First-principles data

Compound & Space group & Functional & Remark & Alloy formation enthalpy from the I4/mmm parent compounds Ta$_2$Ru$_3$ and Nb$_2$Ru$_3$ [meV/atom] \\
\hline
Ta-Nb-Ru compound TaNbRu$_3$ & Cmcm, #63 & r2SCAN-L & doubtful: it includes the strain energy of another functional's geometry & -0.061 \\